Simulation summary

With rev-vdW-DF2, we obtain for the band of the Ru-C stretch of C bonded to O and Ru (one mode per cell) at the reacting site before the step W(CO)5* → W(CO)4* + CO* (earlier: W(CO)6 dissociates at its bond to CO) on uncovered (0001) face of ruthenium (1.0 nm² cell) a mean length of the bonds involved in the stretch of 1.894 Å. With rev-vdW-DF2, we obtain for the band of the N-H stretch of NH bonded to Hf and N (one mode per cell) at the reacting site after the step O-HfCl3* + Me2NNH2 → O-HfCl2(NHNMe2)* + HCl (earlier: HfCl4 binds at O-H and loses Cl as HCl) on α-cristobalite SiO2(101) with 4.9 single silanols per nm² (1.6 nm² cell) (remark: the product may have lower forms) a mean length of the bonds involved in the stretch of 1.024 Å. Calculations on the band of the O-H stretch of hydrogen-bonded OH bonded to two Al (the lower in wavenumber of 2 such; one mode per cell) at the reacting site before the step O-H* + HfCl4 → O-HfCl3* + HCl on amorphous Al2O3 with 7.2 OH per nm² (1.1 nm² cell) with r²SCAN+rVV10 (remark: one small patch, and a learned potential made the glass; other bonds also changed, which the equation doesn't show) yield a mean length of the bonds involved in the stretch of 0.981 Å, a Cartesian force constant of the bonded pair projected onto the bond axis of 41.0 eV/Å² and a d(H···O) of 1.88 Å. Calculations on the band of the In-O stretch of OH bonded to Ga and In (mixed with the skeletal bend at OH bonded to Ga and In; skeletal bend at Mo bonded to Cl and four O; one mode per cell) at the reacting site before the step O-MoO2Cl* + H2O → O-MoO2(OH)* + HCl (earlier: MoO2Cl2 binds at O-H and loses Cl as HCl) on amorphous InGaZnO4 with 6.9 OH per nm² (1.2 nm² cell) with r²SCAN+rVV10 (remark: one small patch, and a learned potential made the glass) yield a mean length of the bonds involved in the stretch of 2.171 Å and a Cartesian force constant of the bonded pair projected onto the bond axis of 5.3 eV/Å². With PBEsol, we obtain for the band of the Ga-H stretch of GaH bonded to three N (2 modes per cell) at the reacting site before the step H* + H* → H2(g) (at two neighbouring top atoms (Ga-H and Ga-H); with H on three top atoms in four) on H-covered GaN(0001) (1.0 nm² cell) a mean length of the bonds involved in the stretch of 1.554 Å. With r²SCAN+rVV10, we obtain for the band of the Hf-O stretch of OH bonded to Hf (one mode per cell) at the reacting site before the step O-H* + MoOCl4 → O-MoOCl3* + HCl on hydroxylated monoclinic HfO2(-111), with 2.3 terminal OH and 2.3 bridging OH per nm² (1.3 nm² cell) (remark: other bonds also changed, which the equation doesn't show) a mean length of the bonds involved in the stretch of 2.037 Å and a Cartesian force constant of the bonded pair projected onto the bond axis of 12.6 eV/Å². Calculations on the band of the Si-Cl stretch of Cl bonded to Si (one mode per cell) at the reacting site before the step Cl* + H* → HCl(g) (at the two atoms of one dimer (Si-Cl and Si-H)) on otherwise clean Si(001)-2×1 (2.4 nm² cell) with PBEsol yield a mean length of the bonds involved in the stretch of 2.084 Å. Calculations on the band of the N-H stretch of hydrogen-bonded NH2 bonded to Hf and Si (the lower in wavenumber of 2 such; one mode per cell) at the reacting site before the step N-H* + N-Hf(NH2)3* → (N)2Hf(NH2)2* + NH3 (earlier: HfCl4 binds at N-H and loses Cl as HCl, then NH3 replaces the grafted group's Cl with NH2, releasing HCl (three times)) on β-Si3N4(0001) with 6.0 NH2/nm² and 6.0 NH/nm² (1.5 nm² cell) with PBEsol yield a mean length of the bonds involved in the stretch of 1.047 Å. With PBEsol, we obtain for the band of the C-H stretch of CH3 bonded to N (the higher in wavenumber of 2 such; 2 modes per cell) at the reacting site before the step NMe2* + H* → HNMe2 (earlier: HNMe2 dissociates at a bond to H) on bare Mo(110) (1.1 nm² cell) a mean length of the bonds involved in the stretch of 1.110 Å. Calculations on the band of the Zn-O stretch of O bonded to Hf and Zn (mixed with the Zn-O stretch of OH bonded to Hf and Zn; one mode per cell) at the reacting site after the step O-H* + HfCl4 → O-HfCl3* + HCl on hydroxyl-covered wurtzite-type ZnO(0001) with 5.6 bridged OH groups per nm² (1.1 nm² cell) with rev-vdW-DF2 (remark: the slab has an unscreened polarization field; the product may have lower forms) yield a mean length of the bonds involved in the stretch of 1.906 Å.